Computed values

crystal; space group; functional; remark; energy of formation [eV per atom]
cubic LiHfIrGe; F-43m; RPA@r2SCAN; -; -0.75
tetragonal Ti2MoPd; P4/mmm; HSE06; -; -0.48
tetragonal NiAu2In; P4/mmm; LDA; doubtful: it includes the strain energy of another functional's geometry; -0.01
cubic MgSc2In; Fm-3m; r2SCAN; -; -0.37